Computed values

Task: estimate the RPBE result for Ru3Pt (space group Imm2) (+1.5% biaxial strain in the (001) plane).
Answer: density of states within about 0.2 eV of the Fermi energy 1.163 states/eV per atom and Fermi velocity averaged over the Fermi surface 3.713 10⁵ m/s

Q: What does MEAM (force field) give for MnFe₃ intermetallic (space group No. 221)?
A: The bulk modulus B is 164 GPa.

Task: estimate the DFT-LDA result for C (space group R-3m).
Answer: lowest optical phonon frequency at Γ (imaginary shown as negative) 16.51 1/cm

Q: What does GGA-PBEsol give for ThTi₂O₆ (thorium titanate) (space group No. 15) (+1% strain along [010], no Poisson relaxation)?
A: The energy difference ΔE with respect to the unstrained lattice is 1.008 meV/atom and the applied uniaxial stress (σ > 0 for tension) is 2.653 GPa.

Task: estimate the MACE-MPA-0+D3(BJ) (machine-learned potential) result for ordered Ba₀.₅Sr₀.₅TiO₃ (space group No. 99).
Answer: ΔE_f -3.35 eV atom⁻¹

Task: estimate the GGA-PBEsol result for ordered Hg₀.₂₅Mg₀.₇₅S₀.₇₅Se₀.₂₅ (space group No. 156) (remark: without LO-TO splitting).
Answer: ω_max(Γ) 374 1/cm

Q: What does GGA-PBEsol give for Li₂PtCd intermetallic (space group No. 216)?
A: The elastic stiffness c44 is 40.73 GPa and the Poisson's ratio (Voigt–Reuss–Hill average) is 0.403.

Task: estimate the GGA-PBEsol result for ordered Hf₀.₅Zr₀.₅WMo (space group No. 44) (biaxially strained by +1.5% in the (001) plane).
Answer: longest Zr–neighbour distance in the first coordination sphere 3.288 angstrom and relative change in the (001) interplanar spacing -1.613 %